Computed values

compound; symmetry; theory; mean atomic volume [Å^3/atom]
AsCl9; #15; r2SCAN+D3; 30.2